[HSE06 hybrid DFT] B2 PdCu [Pm-3m], Bi substituting for Pd, 1 in 16 (remark: doubtful): density of states within about 0.4 eV of the Fermi level = 0.201 states/eV per atom
[HSE06 hybrid DFT] Mn3Co5Ni2 [P4/mmm], Ir substituting for Co (site 3 of 3), 20% Ir (remark: not the ground state): density of states within about 0.4 eV of the Fermi level = 0.361 states/eV per atom, spin polarisation near the Fermi level = -16.69 %
[DFT (PBEsol)] molybdenum monoboride (MoB) [C2/c, #15], substitutional Zr impurity at the Mo site, 1 in 14: density of states within about 0.4 eV of the Fermi level = 0.420 states/eV per atom
[r2SCAN+rVV10] SrBiAs [Cmcm, #63], neutral Sr vacancy, 30-atom cell (remark: doubtful): density of states within about 0.4 eV of the Fermi level = 0.366 states/eV per atom
[SOGGA11] NiAs-type titanium monoselenide [P6₃/mmc, #194], substitutional Cd impurity at the Ti site, 1 in 18: density of states within about 0.4 eV of the Fermi level = 0.783 states/eV per atom
[HSE06 hybrid DFT] Mg₄LaY [F-43m, #216], substitutional Ag impurity at the Mg site, 1 in 32: density of states within about 0.4 eV of the Fermi level = 0.787 states/eV per atom
[HSEsol] Sc₃GeN [Cmcm, #63]: density of states within about 0.4 eV of the Fermi level = 0.455 states/eV per atom
[r2SCAN meta-GGA] Ta₂AlC MAX phase, substitutional Mn impurity at the Al site, 25% Mn: density of states within about 0.4 eV of the Fermi level = 0.344 states/eV per atom
[AM05] LaAg₂Al₂ [I4/mmm, #139], substitutional Zn impurity at the Ag site, 1 in 10: density of states within about 0.4 eV of the Fermi level = 0.599 states/eV per atom
[r2SCAN meta-GGA] SrPtIn₄ [Cmcm, #63]: density of states within about 0.4 eV of the Fermi level = 0.355 states/eV per atom
[r2SCAN meta-GGA] Li₉Si₂Ge [Immm, #71]: density of states within about 0.4 eV of the Fermi level = 0.321 states/eV per atom, energy of mixing from Li3Ge and Li3Si in the Fm-3m structure = -0.033 meV/atom
[r2SCAN meta-GGA] A15 Ta₃Au [Pm-3n, #223], substitutional W impurity at the Ta site, 1 in 24: density of states within about 0.4 eV of the Fermi level = 1.054 states/eV per atom
[HSE06 hybrid DFT] V₃Mo₅N₈ [P2/m, #10]: density of states within about 0.4 eV of the Fermi level = 0.296 states/eV per atom
[DFT (PBEsol)] K₂ZrTaO₆ [Fm-3m, #225]: density of states within about 0.4 eV of the Fermi level = 0.482 states/eV per atom
[HSE03] Au₂Zn₃Sn₂ [P6₃/mmc, #194], substitutional Ga impurity at the Au site (11-fold site), 1 in 12: density of states within about 0.4 eV of the Fermi level = 0.299 states/eV per atom
[TM] SrCaNi₄Sn₂ [P-6m2, #187]: density of states within about 0.4 eV of the Fermi level = 0.649 states/eV per atom
[r2SCAN meta-GGA] La3Pt3InGaSn [Pm]: density of states within about 0.4 eV of the Fermi level = 0.545 states/eV per atom, shear modulus (Hill average) = 38.07 GPa, Young's modulus (Hill average) = 101.0 GPa, energy of mixing from La3Pt3InSn2 and La3Pt3InGa2 in the Amm2 structure = 1.145 meV/atom, Poisson's ratio (Hill average) = 0.326, longitudinal speed of sound in a polycrystal = 3.770 km/s
[DFT-LDA] hexagonal hafnium diboride, substitutional Cr impurity at the Hf site, 1 in 8 (remark: doubtful): density of states within about 0.4 eV of the Fermi level = 0.212 states/eV per atom, net spin moment of the cell = 0.001 μB, largest spin moment on one atom = 0.000 μB
[TASK] Ba₅Al₆ [P-6m2, #187], substitutional La impurity at the Ba site (16-fold site), 1 in 15: density of states within about 0.4 eV of the Fermi level = 0.566 states/eV per atom
[DFT (PBEsol)] IST (In₃SbTe₂) [P-3m1, #164], substitutional P impurity at the Te site, 1 in 8: density of states within about 0.4 eV of the Fermi level = 0.353 states/eV per atom
[r2SCAN+rVV10] hexagonal close-packed nickel, Fe substitutional, 1 in 36: density of states within about 0.4 eV of the Fermi level = 1.328 states/eV per atom, spin polarisation near the Fermi level = -77.11 %, net spin moment of the cell = 26.43 μB, largest spin moment on one atom = 3.112 μB
[HSE06 hybrid DFT] MgCu₂SnTe₄ [P-42m, #111], substitutional Cd impurity at the Cu site, 25% Cd: density of states within about 0.4 eV of the Fermi level = 0.171 states/eV per atom
[DFT (PBEsol)] Zr₂TiSi₂ [P4/mbm, #127], substitutional vanadium impurity at the Ti site, 1 in 6: density of states within about 0.4 eV of the Fermi level = 0.818 states/eV per atom
[vdW-DF2] Pd₅ZnP [P4/mmm, #123], substitutional S impurity at the P site, 1 in 4: density of states within about 0.4 eV of the Fermi level = 0.394 states/eV per atom